Calculated properties

r²SCAN gives Pd₉MnCr₂ (P4/mmm) a density of electronic states g(E) within roughly 0.4 eV on either side of the Fermi level of 1.150 states/eV per atom, a spin polarization near E_F of 30.72 % and a maximum atom-resolved spin moment of 4.315 Bohr magnetons.
BEEF-vdW predicts that Co6BSnPb (F-43m) has a density of electronic states g(E) within roughly 0.4 eV on either side of the Fermi level of 1.237 states/eV per atom, a spin polarization near E_F of -41.07 % and a maximum atom-resolved spin moment of 0.600 Bohr magnetons.
HSE gives Ni₂Rh₄Ti₂B (I4/mmm) a density of electronic states g(E) within roughly 0.4 eV on either side of the Fermi level of 0.446 states/eV per atom.
HSE predicts that the neutral point defect V_Co (6-fold site) in Co₃Hf₂Si₄ (P2₁/c) (36-atom cell) has a density of electronic states g(E) within roughly 0.4 eV on either side of the Fermi level of 0.309 states/eV per atom.
GGA-PBEsol predicts that Pd₂ScY (Fm-3m) has a density of electronic states g(E) within roughly 0.4 eV on either side of the Fermi level of 0.706 states/eV per atom.
mBEEF gives GaTa₂C MAX phase (P6₃/mmc) a density of electronic states g(E) within roughly 0.4 eV on either side of the Fermi level of 0.349 states/eV per atom.
PBEsol+D3(BJ) predicts that the point defect Tl_Ga in BiGa₄In (F-43m) (25% Tl) has a density of electronic states g(E) within roughly 0.4 eV on either side of the Fermi level of 0.454 states/eV per atom.
v2-sregTM predicts that the neutral point defect Bᵢ in SnY₂CaN (P4/mmm) (30-atom cell) has a density of electronic states g(E) within roughly 0.4 eV on either side of the Fermi level of 0.335 states/eV per atom.
r²SCAN+D3(BJ) gives the neutral point defect Ge_W (next to 3 Ge and 7 Si) in W₃GeSi₅ (Fmm2) (27-atom cell) a density of electronic states g(E) within roughly 0.4 eV on either side of the Fermi level of 0.210 states/eV per atom.
LDA predicts that Pt substituting for Pd in SrMgPdAg (R3m) (1 in 8) has a density of electronic states g(E) within roughly 0.4 eV on either side of the Fermi level of 0.381 states/eV per atom.
r²SCAN+rVV10 predicts that the neutral point defect Ni_Pd in NiPdHf₂Si₄ (Pm) (32-atom cell) has a density of electronic states g(E) within roughly 0.4 eV on either side of the Fermi level of 0.448 states/eV per atom.
r²SCAN gives the point defect As_Mn in Heusler Co₂MnSi (Fm-3m) (1 in 8) a density of electronic states g(E) within roughly 0.4 eV on either side of the Fermi level of 0.269 states/eV per atom, a spin polarization near E_F of 84.10 %, a total spin moment per cell of 38 Bohr magnetons and a maximum atom-resolved spin moment of 3.252 Bohr magnetons.
optB88-vdW predicts that Sn₂Co₃Se₂ (R-3m) has a density of electronic states g(E) within roughly 0.4 eV on either side of the Fermi level of 0.637 states/eV per atom and a spin polarization near E_F of 10.09 %.
GGA-PBEsol predicts that the neutral point defect V_Mn (site 2 of 2) in Al₅FeMn₄ (P4/mmm) (40-atom cell) (remark: doubtful) has a density of electronic states g(E) within roughly 0.4 eV on either side of the Fermi level of 0.771 states/eV per atom, a spin polarization near E_F of -14.25 %, a total spin moment per cell of 30.94 Bohr magnetons and a maximum atom-resolved spin moment of 2.358 Bohr magnetons.
vdW-DF-C09 predicts that the neutral point defect Cᵢ in SnAlS₂ (R-3m) (28-atom cell) has a density of electronic states g(E) within roughly 0.4 eV on either side of the Fermi level of 0.134 states/eV per atom.
HSE predicts that Li substituting for Ru in Ru2Al3 (I4/mmm) (1 in 18) has a density of electronic states g(E) within roughly 0.4 eV on either side of the Fermi level of 0.199 states/eV per atom.
LDA gives the neutral point defect Ge_Mo in MoGeO₄ (I4₁md) (24-atom cell) a density of electronic states g(E) within roughly 0.4 eV on either side of the Fermi level of 0.447 states/eV per atom, a total spin moment per cell of 0.000 Bohr magnetons and a maximum atom-resolved spin moment of 0.000 Bohr magnetons.
HISS gives the point defect Pd_Nb in A15 IrNb₃ (1 in 24) a density of electronic states g(E) within roughly 0.4 eV on either side of the Fermi level of 0.445 states/eV per atom.
HSE06+D3(BJ) predicts that Se substituting for S (site 2 of 3) in PtTa2S6 (C2/m) (1 in 18) has a density of electronic states g(E) within roughly 0.4 eV on either side of the Fermi level of 0.060 states/eV per atom.
GGA-PBEsol predicts that the point defect P_Ge (site 3 of 5) in Ge₅Si₂C (Pm) (1 in 20) has a density of electronic states g(E) within roughly 0.4 eV on either side of the Fermi level of 0.165 states/eV per atom.
optB88-vdW predicts that In₃Sr₂ (Fdd2) has a density of electronic states g(E) within roughly 0.4 eV on either side of the Fermi level of 0.565 states/eV per atom.
r²SCAN+SOC predicts that the point defect Ag_Au in alpha-AuTi (25% Ag) has a density of electronic states g(E) within roughly 0.4 eV on either side of the Fermi level of 0.544 states/eV per atom.
GGA-PBEsol gives the neutral point defect Fe_Mo in Fe₄Mo (I4/m) (25-atom cell) a density of electronic states g(E) within roughly 0.4 eV on either side of the Fermi level of 0.777 states/eV per atom, a spin polarization near E_F of 8.25 %, a total spin moment per cell of 43.93 Bohr magnetons and a maximum atom-resolved spin moment of 2.272 Bohr magnetons.
MS-B86bl gives GaCuMg₆O₈ (P4/mmm) a density of electronic states g(E) within roughly 0.4 eV on either side of the Fermi level of 0.046 states/eV per atom.